First-principles data

transition-state theory on HSE06-D3(BJ)//r²SCAN+rVV10 predicts that the reaction [C7H5O2]* + HfCl4 → Cl* + [C7H5O2]HfCl3* at a full inhibitor layer of benzoic acid (bound by PhCOOH + OH* → C7H5O2* + H2O; 5.0 per nm²) on non-crystalline HfO2 with 6.7 surface OH groups per square nanometer (1.19 nm² periodic slab, gas held at 10 Pa) (remark: not checked against measurements; from a constrained structure, not a true saddle; one patch of a glass that a learned potential made; with estimated vibrations) has an Arrhenius activation energy for reaction from the adsorbed state (250 °C) of 3.54 eV, a log k (base 10, k in s⁻¹) for the surface reaction from the adsorbed state at 250 °C of -22.7 and a lg of the reactive collision probability at the surface at 250 °C of -35.1. transition-state theory on rev-vdW-DF2//r²SCAN+rVV10 gives the reaction [C6H6N]* + ZrCp(NMe2)3 → NMe2* + [C6H6N]Zr(C5H5)(NMe2)2 (ZrCp(NMe2)3 = (cyclopentadienyl)tris(dimethylamido)zirconium) at a full inhibitor layer of aniline (bound by aniline → C6H6N* + ½ H2; 4.5 per nm²) on bare TiN(100) surface (1.78 nm² periodic slab, gas held at 10 Pa) (remark: not checked against measurements; from a constrained structure, not a true saddle; its electronic state is in doubt; with estimated vibrations) a log k (base 10, k in s⁻¹) for the surface reaction from the adsorbed state at 250 °C of -48.4.